First-principles data

* orthorhombic CaLaRh<sub>2</sub>As<sub>2</sub> (space group Imm2): r2SCAN E<sub>form</sub> -1.1 eV per atom
* orthorhombic NiGe<sub>2</sub>P<sub>3</sub> (space group Imm2): r2SCAN E<sub>form</sub> -0.2 eV per atom
* PbCd3(CO3)4 (space group R32): r2SCAN E<sub>form</sub> -1.5 eV per atom
* Nb3CrMn2 (space group P4/mmm): r2SCAN E<sub>form</sub> 0.1 eV per atom
* orthorhombic LaPt<sub>2</sub>Ga (space group Pnma): r2SCAN E<sub>form</sub> -1.1 eV per atom
* rhombohedral Y<sub>8</sub>AuSb<sub>3</sub>Te<sub>4</sub> (space group R-3m): r2SCAN+rVV10 E<sub>form</sub> -1.4 eV per atom
* cubic HfAgAuIn (space group F-43m): r2SCAN E<sub>form</sub> -0.3 eV per atom
* AcNBr (space group C2/m): r2SCAN+rVV10 E<sub>form</sub> -1.7 eV per atom
* UMoB4 (space group Cmmm): r2SCAN E<sub>form</sub> -0.6 eV per atom
* orthorhombic Hf<sub>5</sub>Ga<sub>6</sub> (space group Cmmm): r2SCAN E<sub>form</sub> -0.5 eV per atom
* monoclinic Sr<sub>2</sub>MgSi<sub>2</sub>O<sub>7</sub> (space group P2<sub>1</sub>/c): r2SCAN E<sub>form</sub> -3.2 eV per atom; vs measured: Sr2MgSi2O7 (P-421m): formation enthalpy = -921.74 kcal/mol (298 K)
* hexagonal Ta<sub>4</sub>AuC<sub>3</sub> (space group P6<sub>3</sub>/mmc): r2SCAN E<sub>form</sub> -0.6 eV per atom